Computed values

With r²SCAN+rVV10, we obtain for polar orthorhombic (Pca21) Hf0.5Zr0.5O2 with Ga on 3.12% of the cation sites, Sc on 3.12% of the cation sites and compensating vacancies on 1.56% of the O sites (stress-free, one quasi-random Hf15Zr15GaScO63 cell) a mean qB(Zr) of 2.68 e.